DFT results

r2SCAN+rVV10 run on amorphous SiO2 of ordinary density, built by bond switching, one H2O molecule, at one cell's lowest site, centred 2.11 Å from the nearest atom of the undisturbed glass, closest contact H to O 1.83 Å, at rest (remark: the glass is a bond-switching model) finished: Bader charge of the molecule = 0.01 e, longest bond length in the molecule = 0.985 Å, largest displacement of an atom of the glass = 0.39 Å, strain energy of the glass = 1.52 eV
r2SCAN+rVV10 run on porous OSG (SiCOH) network of composition Si27C18O45H54 with three Si atoms for every two methyl groups, one H2O molecule, at one cell's bottleneck, centred 2.9 Å from the nearest atom of the undisturbed glass, closest contact H to O 2.08 Å, at the transition state (remark: the glass is a bond-switching model; a lower path may be missing) finished: Bader charge of the molecule = -0.01 e, longest bond length in the molecule = 0.968 Å, largest displacement of an atom of the glass = 0.08 Å, strain energy of the glass = 0.01 eV